We ran r²SCAN on low cristobalite (silicon dioxide) and found that its energy relative to the P6522 structure is -13.71 meV/atom.